Simulation summary

Compound  Symmetry  Case  Functional  Remark  net spin moment [μB per atom]
CrCo2PdN  P4/mmm, tetragonal  +2.4% strain along [001], no Poisson relaxation  DFT-PBEsol  doubtful: two programs disagree under PBEsol  0.89